DFT results

With r2SCAN, we obtain for neutral antisite Co on the Ni sublattice (CoNi) in Zr4CoNi (I422) (24-atom supercell) a DOS within ~0.4 eV of E_F of 1.141 states/eV per atom. With HSE06, we obtain for BaMg3La2 (P4/mmm) a DOS within ~0.2 eV of E_F of 0.776 states/eV per atom. With LDA, we obtain for a neutral vacancy on the La sublattice (VLa) in Ca2La4As3N2 (I4/mmm) (33-atom supercell) a DOS within ~0.4 eV of E_F of 0.157 states/eV per atom. With HSE06, we obtain for GaAl2As2Sb (P1) a calculated largest energy gap near the Fermi level of 0.856 eV and a calculated gap between the highest occupied and lowest unoccupied levels of 0.856 eV. With HSE06, we obtain for the (010) surface of Pd5Au4Ag2 (P-1) (4.8 Å film) (remark: doubtful) a DOS within ~0.2 eV of E_F of 0.382 states/eV per atom. With PBEsol, we obtain for CsCd2BO3Cl2 (R32) a mean atomic volume of 26.4 A^3/atom. With PBEsol, we obtain for RhCo2Ir6 (Immm) a mean Ir–neighbor distance (12 nearest neighbors) of 2.653 Å. With HSE06, we obtain for LaCoGeN (P4/nmm) (remark: doubtful: it includes the strain energy of another functional's geometry) an enthalpy of formation of -0.71 eV atom⁻¹.